Calculated properties

Rb3GaF6 (P-1, #2) by DD-r2SCANH → theoretical band gap 11.94 eV